Computed values

α-cristobalite SiO₂(101) with a single-silanol density of 4.9 nm⁻², band of the rock of CH3 bonded to Si (the highest in wavenumber of 3 such; 3 modes per cell) at the reacting site before the step O-SiMe3* + SiH(NMe2)3 → O-SiH(NMe2)2* + SiMe3(NMe2) (earlier: SiMe3(NMe2) binds at O-H and loses NMe2 as HNMe2), cell area 1.6 nm² by r2SCAN+rVV10 => share of the named motion in the band 71 %
amorphous Al2O3 with 7.2 OH per nm², band of the antisymmetric Si-C stretch of CH3 bonded to Si (mixed with the rock of CH3 bonded to Si; 2 modes per cell) at the reacting site after the step O-H* + SiMe3(NMe2) → O-SiMe3* + HNMe2, 1.1 nm² cell by r2SCAN+rVV10 (remark: one small patch, and a learned potential made the glass; the product may have lower forms) => share of the named motion in the band 62 %
Si(001)-(2×1):H surface (termination intact outside the sites involved), band of the umbrella of GeH3 bonded to Si (mixed with the umbrella of GeH3 bonded to Ge; one mode per cell) at the reacting site after the step Ge2H6(g) → GeH3* + GeH3* (at the two atoms of one dimer (bare Si and bare Ge)), cell area 2.4 nm² by r2SCAN+rVV10 (remark: the product may have lower forms) => share of the named motion in the band 66 %
(0001) face of beta-Si₃N₄ carrying 6.0 NH₂ sites and 6.0 NH sites per nm², band of the scissor of NH2 bonded to Hf and Si (mixed with the scissor of NH2 bonded to Hf; 4 modes per cell) at the reacting site before the step N-HfCl2(NH2)* + NH3 → N-HfCl(NH2)2* + HCl (earlier: HfCl4 binds at N-H and loses Cl as HCl, then NH3 replaces the grafted group's Cl with NH2, releasing HCl), cell area 1.5 nm² by r2SCAN+rVV10 => share of the named motion in the band 74 %